Q: What does r²SCAN+rVV10 with HSE06 band edges give for interstitial Mg in alpha-SnO [P4/nmm] (remark: a lower state may be missing; a further charge may be stable; this method missed its lab check)?
A: The minimum stable charge q_min is 0.00 e.

Task: estimate the DD-RSH-CAM result for Fe on Al's site in alpha-Al2O3 [R-3c] (remark: a charge may not be stable; a further charge may be stable; this method missed its lab check).
Answer: minimum stable charge q_min -2 e